{"formula": "VPt₂Pd", "sg": "P4/mmm", "case": "neutral palladium vacancy, 32-atom supercell, referenced to the pure elements", "xc": "SevenNet-l3i5 (machine-learned potential)", "E_form [eV]": 1.56}
{"formula": "ordered MoS₁.₅Te₀.₅", "sg": "Pmc2₁", "xc": "rVV10", "orientationally averaged effective hole mass (harmonic average) [m_e]": 1.011, "modulus of rigidity (Hill average) [GPa]": 31.70, "Young's modulus (Voigt–Reuss–Hill average) [GPa]": 78.60, "ν_VRH": 0.240}
{"formula": "Mn₃B₂ (101) surface", "sg": "P4/mbm", "case": "t_film = 5.1 Å", "xc": "PBEsol+DMFT", "theoretical bandgap [eV]": 0.00}
{"formula": "Mg2V2O7", "sg": "C2/m", "xc": "SevenNet-0 (machine-learned potential)", "bulk modulus K [GPa]": 96}
{"formula": "UAu₂Al₂", "sg": "Cmme", "case": "neutral aluminum on the uranium site, 30-atom supercell, referenced to the pure elements", "xc": "PBEsol+D4", "remark": "not the ground state; doubtful: it includes the strain energy of another functional's geometry", "E_form [eV]": 1.09}
{"formula": "Y₂Pd₅Si₂", "sg": "P4/mmm", "case": "substitutional bismuth on the silicon site, on 1 of 8 sublattice sites", "xc": "r²SCAN-L", "density of states N(E) averaged over approximately EF ± 0.4 eV [states/eV per atom]": 0.343}
{"formula": "TiAuTl", "sg": "F-43m", "xc": "PET-OMat-S+D3(BJ) (machine-learned potential)", "modulus of rigidity (Hill average) [GPa]": 36.29, "Young's modulus (Voigt–Reuss–Hill average) [GPa]": 97.70, "C11 [GPa]": 138.8, "C12 [GPa]": 89.43, "C44 [GPa]": 46.97, "ν_VRH": 0.346}
{"formula": "Rb₂RuCl₄Br₂ (100) surface", "sg": "I4/mmm", "case": "t_film = 14.2 Å", "xc": "r²SCAN", "remark": "doubtful: the run may have ended in a false, metastable or unconverged electronic or spin state", "E_vac − E_VBM [eV]": 6.15}
{"formula": "Ti2Ni3Cu", "sg": "P-3m1", "case": "(11-20) surface, 8.3 Å film", "xc": "HSE06", "E_vac − EF [eV]": 4.20}
{"formula": "hexagonal Ga2S3", "sg": "P61", "case": "Li substituting for Ga (site 1 of 2), 1 in 12", "xc": "r²SCAN", "substitutional energy [eV]": 0.38}
{"formula": "SrAu2Ga2", "sg": "P4/nmm", "case": "neutral Au vacancy (4-fold site), 30-atom cell, from the pure elements", "xc": "PBEsol", "E_form [eV]": 1.18}
{"formula": "TiPd₉Al₂", "sg": "P4/mmm", "case": "substitutional silver on the palladium site (site 3 of 4), on 1 of 36 sublattice sites", "xc": "r²SCAN+SOC", "remark": "doubtful: it includes the strain energy of another functional's geometry", "substitutional energy [eV]": 0.37}